{"formula": "the aqueous cleavage of the Zr-O bond of Zr(OH)3-OZr(OH)3 (a cluster model of ZrO2) by NH2OH (by its O)", "case": "3 further explicit waters, etchant at 1 mol/L, direct path with no adduct", "xc": "LC-ωPBE-D3(BJ)/SMD//B3LYP-D4", "remark": "this method missed its lab check; the metal has fewer neighbors than in many solids, so may react far more easily than its film; the metal may hold too few waters; ωB97M-V's barriers on metals are below measured ones; forms with a further bridge, which can be much lower, were left out", "Gibbs energy barrier at 25 °C (largest rise from the reactants or any minimum reached first) [kJ/mol]": 50.2, "log10 of the Eyring rate per bond in s⁻¹ (25 °C, 1 mol/L of etchant)": 4.0}
{"formula": "reaction Si(OH)₃-OGa(OH)₂(H₂O) + H₃PO₄ (aqueous Si–O cleavage, Ga silicate cluster model)", "case": "extra explicit waters: 3, etchant: 1 M, mechanism: associative", "xc": "LC-ωPBE-D3(BJ)/SMD//B3LYP-D4", "remark": "this method missed its lab check; the metal has fewer neighbors than in many solids, so may react far more easily than its film; the metal may hold too few waters; forms with a further bridge, which can be much lower, were left out", "Gibbs energy barrier at 25 °C (largest rise from the reactants or any minimum reached first) [kJ/mol]": 55.9, "log10 of the Eyring rate per bond in s⁻¹ (25 °C, 1 mol/L of etchant)": 3.0}
{"formula": "the aqueous cleavage of the Hf-N bond of Hf(NH2)3-NHHf(NH2)3 (a cluster model of a nitrogen-rich nitride of Hf) by HF with H3O⁺", "case": "3 further explicit waters, etchant at 1 mol/L, its parts already together, a path on which the metal first binds the new group", "xc": "ωB97M-V/C-PCM//B3LYP-D4", "remark": "this method missed its lab check; the metal has fewer neighbors than in many solids, so may react far more easily than its film; the metal may hold too few waters; ωB97M-V's barriers on metals are below measured ones; forms with a further bridge, which can be much lower, were left out", "Gibbs energy barrier at 25 °C (largest rise from the reactants or any minimum reached first) [kJ/mol]": 37.8, "log10 of the Eyring rate per bond in s⁻¹ (25 °C, 1 mol/L of preassociated etchant)": 6.2}
{"formula": "hydrolytic Si–N scission by the acid H₃O⁺(aq) in a Si(NH₂)(OH)₂-N(SiH₃)₂ cluster representing silicon nitride", "case": "extra explicit waters: 3, etchant: 1 M, mechanism: associative", "xc": "LC-ωPBE-D3(BJ)/SMD//B3LYP-D4", "remark": "this method missed its lab check; ωB97M-V's Si-N barriers are far below those from measured etch rates", "Gibbs energy barrier at 25 °C (largest rise from the reactants or any minimum reached first) [kJ/mol]": 31.5, "log10 of the Eyring rate per bond in s⁻¹ (25 °C, 1 mol/L of etchant)": 7.3}
{"formula": "the aqueous cleavage of the Si-N bond of Si(OH)3-N(CH3)2 (a cluster model of SiCN) by water", "case": "3 further explicit waters, in pure water, associative path", "xc": "r2SCAN-D4/SMD//B3LYP-D4", "remark": "this method missed its lab check; ωB97M-V's Si-N barriers are far below those from measured etch rates", "Gibbs energy barrier at 25 °C (largest rise from the reactants or any minimum reached first) [kJ/mol]": 46.5, "log10 of the Eyring rate per bond in s⁻¹ (25 °C, in pure water)": 4.6}
{"formula": "the aqueous cleavage of the Si-F bond of Si(OSiH3)3-F (a cluster model of fluorinated SiO2) by water (helped by HF)", "case": "3 further explicit waters, etchant at 1 mol/L, associative path", "xc": "LC-ωPBE-D3(BJ)/SMD//B3LYP-D4", "remark": "this method missed its lab check", "Gibbs energy barrier at 25 °C (largest rise from the reactants or any minimum reached first) [kJ/mol]": 82.5, "log10 of the Eyring rate per bond in s⁻¹ (25 °C, 1 mol/L of etchant)": -1.7}
{"formula": "aqueous cleavage of the In-O bond of [In(OH)3-OSi(OH)3]⁻ (a cluster model of a silicate of In) by acid hydrolysis with H3O⁺", "case": "3 more waters included explicitly, 1 mol dm⁻³ etchant, proceeds by hydrolysis", "xc": "LC-ωPBE-D3(BJ)/SMD//B3LYP-D4", "remark": "this method missed its lab check; the metal has fewer neighbors than in many solids, so may react far more easily than its film; the metal may hold too few waters; ωB97M-V's barriers on metals are below measured ones; forms with a further bridge, which can be much lower, were left out", "Gibbs energy barrier at 25 °C (largest rise from the reactants or any minimum reached first) [kJ/mol]": 37.6, "log10 of the Eyring rate per bond in s⁻¹ (25 °C, 1 mol/L of etchant)": 6.2}
{"formula": "the aqueous cleavage of the Si-O bond of Si(OSiH3)F2-OSiH3 (a cluster model of SiO2) by water (helped by acetic acid)", "case": "3 further explicit waters, etchant at 1 mol/L, associative path", "xc": "ωB97M-V/SMD//B3LYP-D4", "remark": "this method missed its lab check", "Gibbs energy barrier at 25 °C (largest rise from the reactants or any minimum reached first) [kJ/mol]": 46.5, "log10 of the Eyring rate per bond in s⁻¹ (25 °C, 1 mol/L of etchant)": 4.6, "log10 of the second-order Eyring rate constant per bond in L mol⁻¹ s⁻¹ (25 °C, dilute limit)": 4.6}
{"formula": "the aqueous cleavage of the Si-N bond of SiCl(OH)2-NHSiH3 (a cluster model of nitride with leftover Cl) by OH⁻", "case": "3 further explicit waters, etchant at 1 mol/L, associative path", "xc": "DLPNO-CCSD(T)/CBS//B3LYP-D4 plus ωB97M-V/SMD solvation", "remark": "this method missed its lab check; a lower path may exist; ωB97M-V's Si-N barriers are far below those from measured etch rates", "Gibbs energy barrier at 25 °C (largest rise from the reactants or any minimum reached first) [kJ/mol]": 78.0, "log10 of the Eyring rate per bond in s⁻¹ (25 °C, 1 mol/L of etchant)": -0.9}
{"formula": "aqueous cleavage of the B-N bond of B(OH)2-NHB(NH2)2 (a cluster model of boron nitride) by H3PO4", "case": "extra explicit waters: 3, etchant: 1 M, mechanism: associative", "xc": "PBE0-D3(BJ)/SMD//B3LYP-D4", "remark": "this method missed its lab check", "Gibbs energy barrier at 25 °C (largest rise from the reactants or any minimum reached first) [kJ/mol]": 39.9, "log10 of the Eyring rate per bond in s⁻¹ (25 °C, 1 mol/L of etchant)": 5.8}
{"formula": "the aqueous cleavage of the Si-Si bond of Si(SiH3)F2-SiH3 (a cluster model of silicon) by HF", "case": "6 further explicit waters, etchant at 1 mol/L, associative path", "xc": "ωB97M-V/SMD//B3LYP-D4", "remark": "this method missed its lab check; B3LYP-D4 and ωB97M-V disagree, so the saddle may be misplaced", "Gibbs energy barrier at 25 °C (largest rise from the reactants or any minimum reached first) [kJ/mol]": 73.7, "log10 of the Eyring rate per bond in s⁻¹ (25 °C, 1 mol/L of etchant)": -0.1, "log10 of the second-order Eyring rate constant per bond in L mol⁻¹ s⁻¹ (25 °C, dilute limit)": -0.1}
{"formula": "Si–Si oxidation in SiF₃–SiH₃ (Si cluster model) by CH3COOOH(aq)", "case": "3 additional explicit water molecules, 1 M etchant, stepwise oxidation", "xc": "PBE0-D3(BJ)/SMD//B3LYP-D4", "remark": "this method missed its lab check", "Gibbs energy barrier at 25 °C (largest rise from the reactants or any minimum reached first) [kJ/mol]": 39.0, "log10 of the Eyring rate per bond in s⁻¹ (25 °C, 1 mol/L of etchant)": 6.0}